r2SCAN+rVV10 predicts that Na$_2$(NH$_3$)$_3$BC$_3$N$_3$ (Cmc2$_1$, No. 36) has a number of electrons in occupied 1s states per H atom of 0.5 and a mean energy of the filled hydrogen 1s states measured from the valence band edge of -8.08 eV.

r2SCAN meta-GGA gives ZrTaN$_3$ (Pnma, No. 62) a NN Ta–N separation of 2.06 Å and a NN Zr–N separation of 2.17 Å.

HSE06 hybrid DFT gives C15H13MnNO5 (P-1) a computed electronic band gap of 2.53 eV.

r2SCAN + spin-orbit coupling gives Ac$_2$CoFeO$_6$ (P4/mmm, No. 123) a cobalt orbital moment m$_{orb}$ for the [−0.06 0 1] spin direction of 0.015 Bohr magnetons, an iron orbital moment m$_{orb}$ for the [−0.06 0 1] spin direction of 0.023 Bohr magnetons, an orbital magnetic moment of cobalt with spins along the b axis of 0.010 Bohr magnetons and an orbital magnetic moment of iron with spins along the b axis of 0.022 Bohr magnetons.

r2SCAN meta-GGA predicts that KNd(NH$_2$)$_4$ (C2/c, No. 15) has a hole effective mass at 5° from the a axis of 3.4 m_0, a hole effective mass along the b axis of 7.0 m_0 and an effective mass of holes at 5° to the ab-plane normal of 8.9 m_0.

r2SCAN meta-GGA predicts that Bi$_4$CoS$_7$ (C2/m, No. 12) has a formation energy from the elements of -0.39 eV per atom.

r2SCAN+U gives TlCrPuO$_6$ (P$\bar{3}$1c, No. 163) a computed smallest direct band-gap energy E$_g$,dir of 0.84 eV and a computed band gap in the presence of spin-orbit coupling of 0.71 eV.

r2SCAN meta-GGA gives LaRh$_2$Sn$_4$ (Pnma, No. 62) an elastic constant C$_{44}$ of 59.9 GPa, an elastic constant C$_{55}$ of 47.0 GPa and an elastic constant C$_{66}$ of 48.4 GPa.

r2SCAN+rVV10 gives C30H26MnN4O4S2 (P-1) a number of electrons in occupied 2p states per C atom of 2.6, a mean energy of the filled carbon 2p states measured from the valence band edge of -6.06 eV, a number of electrons in occupied 2p states per O atom of 4.4, a mean energy of the filled oxygen 2p states measured from the valence band edge of -5.67 eV, a number of electrons in occupied 3p states per S atom of 4.3 and a mean energy of the filled sulfur 3p states measured from the valence band edge of -2.84 eV.

r2SCAN meta-GGA predicts that Fe$_5$Pt$_4$ (I4/mmm, No. 139) has an absorptive part of the interband relative permittivity at 3 eV of 19 and an absorptive part of the interband relative permittivity at 5 eV of 6.4.

r2SCAN+rVV10 gives K$_2$CuCl$_3$F (Amm2, No. 38) an energy offset ΔE to the next same-spin valence band of 0.56 eV.

r2SCAN meta-GGA predicts that Sc$_6$Sn$_2$Ge (P$\bar{6}$2m, No. 189) has a mean Bader charge on scandium atoms of 1.28 e, a mean Bader charge on tin atoms of -2.45 e and a mean Bader charge on germanium atoms of -2.79 e.

r2SCAN+rVV10 predicts that K$_2$Cu$_2$CrTe$_4$ (C2/m, No. 12) has a principal EFG component V$_{zz}$ at the K site of -0.89 ×10²¹ V/m², a K-site field-gradient asymmetry parameter of 0.01, a magnitude of C$_Q$(K) of 1.30 MHz, a highest nuclear quadrupole resonance frequency of potassium of 0.648 MHz, a principal EFG component V$_{zz}$ at the Cu site of 2.45 ×10²¹ V/m² and a Cu-site field-gradient asymmetry parameter of 0.98.

r2SCAN meta-GGA predicts that Mg$_4$Pd$_{15}$Bi (P4/mmm, No. 123) has a formation energy from the elements of -0.42 eV per atom.

r2SCAN meta-GGA predicts that LaMgCu$_2$Zn (I$\bar{4}$m2, No. 119) has an absorptive part of the interband relative permittivity at 3 eV of 8.5 and an absorptive part of the interband relative permittivity at 5 eV of 4.6.

r2SCAN meta-GGA gives La$_3$Ir$_2$Ga$_3$ (C2/m, No. 12) a NN Ir–Ga separation of 2.49 Å, a NN La–Ir separation of 2.74 Å, a NN La–Ga separation of 3.22 Å and a nearest-neighbour Ga–Ga distance of 3.41 Å.